{"compound": "Na₃SnSiO₄(BO₃)", "space_group": "P2₁/m", "method": "hybrid DFT (HSE06)", "computed Eg [eV]": 4.90}
{"compound": "rubidium sodium uranium selenide (Rb₂NaUSe₄)", "space_group": "P2/m", "method": "hybrid DFT (HSE06)", "computed Eg [eV]": 1.79}